First-principles data

When MoTe4W (Pmmn) is calculated with r2SCAN, the calculated band gap E_g is 0.88 eV.

We ran PBE on CoHf2Ni3Si4 (Cm) and found that its density of states within about 0.4 eV of the Fermi energy is 0.614 states/eV per atom.

When the (100) surface plane of CMo3NTi (Imm2) (6.4 Å film) is calculated with PBE, the electron work function is 4.00 eV.

We ran PBEsol on the (100) surface plane of GeSc2Te4 (I-4m2) (8.9 Å film) and found that its ionization potential (IP) is 4.81 eV.